First-principles data

We ran r2SCAN meta-GGA on the Si_Al–F_Al pair (with F off-center) in Al (Fm-3m, cubic) (separated by 4.48 Å, their lattice sites by 4.88 Å, 1 host atom adjacent to both, 3 Al around F, 108-site supercell) and found that its closest F-Al contact is 1.93 angstrom and its distance of the fluorine atom from its nominal lattice position is 1.56 angstrom.